Calculated properties

CoNi2 (space group I4/mmm), +1% (001) biaxial strain, out-of-plane dimension fixed
functional: PBEsol+DMFT
largest persistent d-electron local moment in the paramagnet: 1.165 μ_B
largest instantaneous d-shell magnetic moment: 1.717 μ_B
quasi-particle mass in units of the bare band mass: 2.598

Nb2W3 (space group R-3m)
functional: PBEsol+DMFT
largest persistent d-electron local moment in the paramagnet: 0.059 μ_B
largest instantaneous d-shell magnetic moment: 1.705 μ_B
quasi-particle mass in units of the bare band mass: 1.037

TiIr (space group Pmma)
functional: PBEsol+DMFT
largest persistent d-electron local moment in the paramagnet: 0.127 μ_B
largest instantaneous d-shell magnetic moment: 1.566 μ_B
quasi-particle mass in units of the bare band mass: 1.112

niobium diphosphide (NbP2) (space group C2/m), +3.6% uniaxial deformation along [010], cell otherwise fixed
functional: PBEsol+DMFT
largest persistent d-electron local moment in the paramagnet: 0.000 μ_B
largest instantaneous d-shell magnetic moment: 1.698 μ_B
quasi-particle mass in units of the bare band mass: 1.042

vanadium monosulfide (VS) (space group P-6m2)
functional: PBEsol+DMFT
largest persistent d-electron local moment in the paramagnet: 0.303 μ_B
largest instantaneous d-shell magnetic moment: 1.904 μ_B
quasi-particle mass in units of the bare band mass: 1.344

3R-molybdenum disulfide (space group R3m), +1% axial strain in the [0001] direction
functional: PBEsol+DMFT
largest persistent d-electron local moment in the paramagnet: 0.000 μ_B
largest instantaneous d-shell magnetic moment: 1.726 μ_B

Mo2Ru (space group P4/mmm)
functional: PBEsol+DMFT
largest persistent d-electron local moment in the paramagnet: 0.224 μ_B
largest instantaneous d-shell magnetic moment: 1.783 μ_B
quasi-particle mass in units of the bare band mass: 1.224

Z-phase CrNTa (space group P4/nmm), -0.75% (001) biaxial strain
functional: PBEsol+DMFT
largest persistent d-electron local moment in the paramagnet: 0.103 μ_B
largest instantaneous d-shell magnetic moment: 1.865 μ_B
quasi-particle mass in units of the bare band mass: 1.192